Calculated properties

Crystal, Case, Theory, Remark, Result
"SiMe3(OMe) adsorbed on 4H-SiC(0001), with one OH on each top Si atom", "coverage 1.02 per nm², intact", RPBE-D3//r2SCAN+rVV10, not checked against measurements; an idealized termination, "adsorption energy, defined as E(adsorbate/surface) − E(surface) − E(free adsorbate) -0.47 eV"
XeF2 on β-Ga2O3(010) with a fluorinated surface of 2.9 terminal and 8.7 bridging F per nm², "molecular adsorbate, areal density 0.73 nm⁻²", rev-vdW-DF2//r2SCAN+rVV10, "not checked against measurements; the surface is metastable, as it has a lower form", "adsorption energy, defined as E(adsorbate/surface) − E(surface) − E(free adsorbate) -0.98 eV"
ZnEt2 adsorbed on bare hexagonal La2O3(0001), "molecular adsorbate, areal density 0.83 nm⁻²", HSE06-D3//r2SCAN+rVV10, not checked against measurements, "adsorption energy, defined as E(adsorbate/surface) − E(surface) − E(free adsorbate) -1.35 eV"
Zr(NMe2)4 adsorbed on bare amorphous InGaZnO4, "molecular adsorbate, areal density 0.86 nm⁻²", RPBE-D3//r2SCAN+rVV10, "not checked against measurements; partly dissociated, with a bond stretched by over 18%; one small patch, and a learned potential made the glass", "adsorption energy, defined as E(adsorbate/surface) − E(surface) − E(free adsorbate) -3.42 eV"
SiH2Cl2 adsorbed on Sc/Si-terminated ScSi(010) (axes c < a < b), -, optB88-vdW//rev-vdW-DF2, "the same calculation in rev-vdW-DF2 missed its lab check; some starts fell apart, so it may be short-lived", "energy of adsorption (negative = exothermic) -2.46 eV; E_form (ref. HCl(g), SiH4(g), H2(g)) -4.11 eV"
HF on Mo(110) with 10.7 preadsorbed F atoms per nm², 1.12 nm² surface supercell, rev-vdW-DF2, this method missed its lab check on clean surfaces; an adsorbed state may be short-lived; the layer has a lower arrangement that the search missed, energy of adsorption (negative = exothermic) -0.50 eV; ΔE_ads relative to the clean surface (positive = weaker adsorption) -0.18 eV
Al(N(CH3)2)I2 surface species on γ-TiAl(110) cut so that Al forms the outermost layer, -, r2SCAN+rVV10//rev-vdW-DF2, "the same calculation in rev-vdW-DF2 missed its lab check; some starts fell apart, so it may be short-lived; the slab's lower magnetic state isn't used", "energy of adsorption (negative = exothermic) -2.76 eV; energy of formation from Al(s), CH4(g), NH3(g), HI(g) and H2(g) -2.93 eV"
aniline adsorbed on α-cristobalite SiO2(101) with 4.9 F per nm², "molecular adsorbate, areal density 0.61 nm⁻²", RPA+rSE@PBEsol//r2SCAN+rVV10, not checked against measurements, "adsorption energy, defined as E(adsorbate/surface) − E(surface) − E(free adsorbate) -0.43 eV"
HfF4 adsorbed on bare TiN(100), "coverage 0.86 per nm², intact", r2SCAN+rVV10, this method missed its lab check, "adsorption energy, defined as E(adsorbate/surface) − E(surface) − E(free adsorbate) -3.07 eV"
NH3 adsorbed on F-terminated Si(100)-(2×1) with one F per dimer atom, "molecular adsorbate, areal density 0.85 nm⁻²", r2SCAN+rVV10, not checked against measurements, "adsorption energy, defined as E(adsorbate/surface) − E(surface) − E(free adsorbate) -0.60 eV"
"acetic acid adsorbed on fluorinated anatase TiO2(101), with 5.2 terminal F and 5.2 bridging F per nm²", "molecular adsorbate, areal density 0.86 nm⁻²", RPBE-D3//r2SCAN+rVV10, not checked against measurements, "adsorption energy, defined as E(adsorbate/surface) − E(surface) − E(free adsorbate) -0.29 eV"
hexafluorobutadiene adsorbed on bare Cu2O(111), "molecular adsorbate, areal density 0.81 nm⁻²", HSE06-D3//r2SCAN+rVV10, "not checked against measurements; the surface is metastable, as it has a lower form; a bond of the surface opens", "adsorption energy, defined as E(adsorbate/surface) − E(surface) − E(free adsorbate) -2.27 eV"
Ni(acac)2 adsorbed on Al/Ni-terminated NiAl(110) precovered with 12.2 Al per nm², "1.64 nm² cell, acac: acetylacetonate", optB88-vdW//rev-vdW-DF2, the same calculation in rev-vdW-DF2 missed its lab check on clean surfaces; an adsorbed state may be short-lived, energy of adsorption (negative = exothermic) -3.53 eV
"SiH4 adsorbed on GaN(0001), with H on three in four of the top Ga atoms", "coverage 0.95 per nm², intact", r2SCAN+rVV10, not checked against measurements; the slab has an unscreened polarization field, "adsorption energy, defined as E(adsorbate/surface) − E(surface) − E(free adsorbate) -0.62 eV"
TiCl4 on the P-dimer-terminated InP(100)-(2×2) surface with one H on each dimer, "molecular adsorbate, areal density 0.72 nm⁻²", rev-vdW-DF2//r2SCAN+rVV10, not checked against measurements, "adsorption energy, defined as E(adsorbate/surface) − E(surface) − E(free adsorbate) -0.90 eV"
AlFI2* on Al/Rh-terminated RhAl(110), -, RPBE//rev-vdW-DF2, "the same calculation in rev-vdW-DF2 missed its lab check; a bond is so stretched that an adsorbate may be little more than its pieces; some starts fell apart, so it may be short-lived", "energy of adsorption (negative = exothermic) -1.86 eV; formation energy ΔE_f with respect to solid aluminum and gaseous HF, HI and H2 -4.82 eV"
"OH adsorbed on hydroxylated bixbyite In2O3(111), with 3.4 bridging OH per nm²", "molecular adsorbate, areal density 0.56 nm⁻²", HSE06-D3//r2SCAN+rVV10, not checked against measurements; a bond of the surface opens, "adsorption energy, defined as E(adsorbate/surface) − E(surface) − E(free adsorbate) -0.99 eV"
"SiH2(NHtBu)2 adsorbed on hydroxylated α-Al2O3(0001), with 15.3 bridging OH per nm²", "molecular adsorbate, areal density 0.73 nm⁻²", rev-vdW-DF2//r2SCAN+rVV10, not checked against measurements, "adsorption energy, defined as E(adsorbate/surface) − E(surface) − E(free adsorbate) -0.91 eV"
NH3 adsorbed on the (131) surface of C54-phase TiSi2 with mixed Si/Ti termination (lattice parameters a < b < c), -, r2SCAN+rVV10//rev-vdW-DF2, the same calculation in rev-vdW-DF2 missed its lab check, energy of adsorption (negative = exothermic) -1.57 eV
SiH3I adsorbed on Si-terminated ZrSi2(021) (axes c < a < b), -, optB88-vdW//rev-vdW-DF2, the same calculation in rev-vdW-DF2 missed its lab check, "energy of adsorption (negative = exothermic) -0.59 eV; E_form (ref. SiH4(g), HI(g), H2(g)) -1.26 eV"
"W(CO)6 on the OH/H-terminated Si0.5Ge0.5(100) surface (OH on each dimer's Si, H on its Ge, on alternate sides of the row)", "molecular adsorbate, areal density 0.82 nm⁻²", HSE06-D3//r2SCAN+rVV10, not checked against measurements; one random arrangement of the alloy, "adsorption energy, defined as E(adsorbate/surface) − E(surface) − E(free adsorbate) -0.72 eV"
Hf(NMe2)4 adsorbed on bare β-Si3N4(0001), "molecular adsorbate, areal density 0.67 nm⁻²", HSE06-D3//r2SCAN+rVV10, "not checked against measurements; partly dissociated, with a bond stretched by over 18%; the surface is metastable, as it has a lower form", "adsorption energy, defined as E(adsorbate/surface) − E(surface) − E(free adsorbate) -9.08 eV"
WOF2* on W(110), -, r2SCAN+rVV10//rev-vdW-DF2, the same calculation in rev-vdW-DF2 missed its lab check, "energy of adsorption (negative = exothermic) -5.07 eV; formation energy ΔE_f with respect to solid tungsten and gaseous HF, H2O and H2 -3.43 eV"
Al(CH3)2Cl adsorbed on Al/Co-terminated CoAl(110) precovered with 1.9 (EtCp) per nm², 1.6 nm² surface supercell, rev-vdW-DF2, this method missed its lab check on clean surfaces; the program warned about an electronic state; it may split as it lands, energy of adsorption (negative = exothermic) -1.59 eV
N adatom on clean MgO(100), surface coverage 0.71 /nm², ωB97M-V//r2SCAN+rVV10, not checked against measurements, "adsorption energy, defined as E(adsorbate/surface) − E(surface) − E(free adsorbate) -0.82 eV; adsorption energy referenced to half a gas-phase N2 molecule 4.19 eV"
CH4 on pristine cubic (bixbyite) Y2O3(111), "molecular adsorbate, areal density 0.52 nm⁻²", HSE06-D3//r2SCAN+rVV10, -, "adsorption energy, defined as E(adsorbate/surface) − E(surface) − E(free adsorbate) -0.37 eV"
FeCp2 adsorbed on bare Cu(111), "molecular adsorbate, areal density 1.14 nm⁻²", vdW-DF2, the same calculation in r2SCAN+rVV10 missed its lab check, "adsorption energy, defined as E(adsorbate/surface) − E(surface) − E(free adsorbate) -0.46 eV"
WF6 on hydroxylated monoclinic HfO2(001) with 7.6 bridging OH per nm², "molecular adsorbate, areal density 0.95 nm⁻²", rev-vdW-DF2//r2SCAN+rVV10, not checked against measurements, "adsorption energy, defined as E(adsorbate/surface) − E(surface) − E(free adsorbate) -1.10 eV"
HfCl4 adsorbed on Cl-terminated Ge(100)-(2×1) with one Cl per dimer atom, "molecular adsorbate, areal density 0.78 nm⁻²", ωB97M-V//r2SCAN+rVV10, not checked against measurements, "adsorption energy, defined as E(adsorbate/surface) − E(surface) − E(free adsorbate) -0.56 eV"
Cl adatom on clean AlN(10-10), surface coverage 1.08 /nm², r2SCAN+rVV10, not checked against measurements, "adsorption energy, defined as E(adsorbate/surface) − E(surface) − E(free adsorbate) -3.27 eV; adsorption energy referenced to half a gas-phase Cl2 molecule -1.96 eV"
SiH3N(CH3)2 adsorbed on the Si-terminated (111) face of CoSi2 after preadsorption of 3.6 N(CH3)2 species per nm², 1.12 nm² surface supercell, optB88-vdW//rev-vdW-DF2, the same calculation in rev-vdW-DF2 missed its lab check on clean surfaces, energy of adsorption (negative = exothermic) -0.59 eV
"HBr adsorbed on an amorphous Si2N2O surface terminated with 1.7 NH2, 3.4 OH and 3.4 NH groups per nm²", "molecular adsorbate, areal density 0.85 nm⁻²", rev-vdW-DF2//r2SCAN+rVV10, "not checked against measurements; one small patch, and a learned potential made the glass; the surface is metastable, as it has a lower form; at best metastable, as a reacted form is lower in r2SCAN+rVV10", "adsorption energy, defined as E(adsorbate/surface) − E(surface) − E(free adsorbate) -0.46 eV"